{"compound": "Rb2HgBi", "space_group": "Cmcm", "method": "SG4", "DOS near E_F (about ±0.2 eV) [states/eV per atom]": 0.587}
{"compound": "Ti2Sn3S7Se3", "space_group": "P3m1", "method": "PET-OMAD-S+D3(BJ) (machine-learned potential)", "E_f [eV atom⁻¹]": -0.82}